First-principles data

r2SCAN predicts that YWB<sub>3</sub> in P2<sub>1</sub>/m, #11 has an ε″ (interband, 3 eV) of 11 and an ε″ (interband, 5 eV) of 9.6.
r2SCAN predicts that SrCuIn in C2/m, #12 has an ε″ (interband, 3 eV) of 5.6 and an ε″ (interband, 5 eV) of 3.8.
r2SCAN gives ZrNi<sub>4</sub>Cu in F-43m, #216 an ε″ (interband, 3 eV) of 13 and an ε″ (interband, 5 eV) of 9.8.
r2SCAN predicts that Nb<sub>4</sub>C<sub>2</sub>AsS in P-6m2, #187 has an ε″ (interband, 0.5 eV) of 48, an ε″ (interband, 0.75 eV) of 50, an ε″ (interband, 1 eV) of 65, an ε″ (interband, 1.25 eV) of 37, an ε″ (interband, 1.5 eV) of 25 and an ε″ (interband, 2 eV) of 18.
r2SCAN+U gives Sr<sub>4</sub>NiRh<sub>3</sub>O<sub>12</sub> in Im-3m, #229 an ε″ (interband, 0.5 eV) of 21, an ε″ (interband, 0.75 eV) of 24, an ε″ (interband, 1 eV) of 3.7, an ε″ (interband, 1.25 eV) of 4.4, an ε″ (interband, 1.5 eV) of 8.8 and an ε″ (interband, 2 eV) of 9.0.
r2SCAN gives Gd<sub>2</sub>Zn<sub>6</sub>Ge<sub>3</sub> in P-62m, #189 an ε″ (interband, 3 eV) of 25 and an ε″ (interband, 5 eV) of 8.5.
r2SCAN+rVV10 gives Ca3Sb4 in Cmcm an ε″ (interband, 0.5 eV) of 35, an ε″ (interband, 0.75 eV) of 13, an ε″ (interband, 1 eV) of 13, an ε″ (interband, 1.25 eV) of 22, an ε″ (interband, 1.5 eV) of 23 and an ε″ (interband, 2 eV) of 22.
r2SCAN gives Er<sub>6</sub>Zn<sub>23</sub>Ge in Fm-3m, #225 an ε″ (interband, 0.5 eV) of 102, an ε″ (interband, 0.75 eV) of 69, an ε″ (interband, 1 eV) of 42, an ε″ (interband, 1.25 eV) of 36, an ε″ (interband, 1.5 eV) of 27 and an ε″ (interband, 2 eV) of 25.
r2SCAN gives YCoBN in P4/nmm, #129 an ε″ (interband, 3 eV) of 9.8 and an ε″ (interband, 5 eV) of 5.2.
r2SCAN gives Ag5Au12Al2 in Immm an ε″ (interband, 3 eV) of 6.5 and an ε″ (interband, 5 eV) of 4.3.
r2SCAN gives BaPdZnSi<sub>2</sub> in I-4m2, #119 an ε″ (interband, 0.5 eV) of 36, an ε″ (interband, 0.75 eV) of 24, an ε″ (interband, 1 eV) of 14, an ε″ (interband, 1.25 eV) of 10, an ε″ (interband, 1.5 eV) of 8.4 and an ε″ (interband, 2 eV) of 13.
r2SCAN predicts that LaInGe in Cmcm, #63 has an ε″ (interband, 3 eV) of 14 and an ε″ (interband, 5 eV) of 7.7.
r2SCAN predicts that WH in P6<sub>3</sub>/mmc, #194 has an ε″ (interband, 0.5 eV) of 36, an ε″ (interband, 0.75 eV) of 33, an ε″ (interband, 1 eV) of 23, an ε″ (interband, 1.25 eV) of 18, an ε″ (interband, 1.5 eV) of 16 and an ε″ (interband, 2 eV) of 15.
r2SCAN predicts that CaPd<sub>10</sub>P<sub>3</sub> in Fm-3m, #225 has an ε″ (interband, 3 eV) of 10 and an ε″ (interband, 5 eV) of 5.6.
r2SCAN gives AgInGa<sub>2</sub> in C2/m, #12 an ε″ (interband, 0.5 eV) of 75, an ε″ (interband, 0.75 eV) of 63, an ε″ (interband, 1 eV) of 49, an ε″ (interband, 1.25 eV) of 44, an ε″ (interband, 1.5 eV) of 35 and an ε″ (interband, 2 eV) of 27.
r2SCAN predicts that Y<sub>5</sub>Ni<sub>2</sub>As in I4/mcm, #140 has an ε″ (interband, 3 eV) of 10 and an ε″ (interband, 5 eV) of 7.9.
r2SCAN predicts that CaNiCuP2 in I-4m2 has an ε″ (interband, 3 eV) of 10 and an ε″ (interband, 5 eV) of 7.1.
r2SCAN gives Sr<sub>2</sub>Ag<sub>3</sub>AuSn<sub>4</sub> in P-4m2, #115 an ε″ (interband, 0.5 eV) of 57, an ε″ (interband, 0.75 eV) of 35, an ε″ (interband, 1 eV) of 31, an ε″ (interband, 1.25 eV) of 18, an ε″ (interband, 1.5 eV) of 9.3 and an ε″ (interband, 2 eV) of 7.5.
r2SCAN gives MgCu<sub>8</sub>In<sub>3</sub> in R3m, #160 an ε″ (interband, 0.5 eV) of 81, an ε″ (interband, 0.75 eV) of 26, an ε″ (interband, 1 eV) of 15, an ε″ (interband, 1.25 eV) of 14, an ε″ (interband, 1.5 eV) of 19 and an ε″ (interband, 2 eV) of 29.
r2SCAN gives La2Ga3Al5 in P-4m2 an ε″ (interband, 0.5 eV) of 50, an ε″ (interband, 0.75 eV) of 50, an ε″ (interband, 1 eV) of 47, an ε″ (interband, 1.25 eV) of 43, an ε″ (interband, 1.5 eV) of 32 and an ε″ (interband, 2 eV) of 25.
r2SCAN gives BaSrIn<sub>6</sub> in P-6m2, #187 an ε″ (interband, 0.5 eV) of 71, an ε″ (interband, 0.75 eV) of 45, an ε″ (interband, 1 eV) of 40, an ε″ (interband, 1.25 eV) of 28, an ε″ (interband, 1.5 eV) of 33 and an ε″ (interband, 2 eV) of 15.
r2SCAN predicts that Y<sub>8</sub>NiSe<sub>4</sub>S<sub>3</sub> in R-3m, #166 has an ε″ (interband, 0.5 eV) of 41, an ε″ (interband, 0.75 eV) of 41, an ε″ (interband, 1 eV) of 26, an ε″ (interband, 1.25 eV) of 14, an ε″ (interband, 1.5 eV) of 8.1 and an ε″ (interband, 2 eV) of 5.4.
r2SCAN predicts that Ag<sub>2</sub>GeP<sub>2</sub> in I-42d, #122 has an ε″ (interband, 3 eV) of 20 and an ε″ (interband, 5 eV) of 10.
r2SCAN predicts that AgInGa in Pmmm has an ε″ (interband, 3 eV) of 9.7 and an ε″ (interband, 5 eV) of 3.0.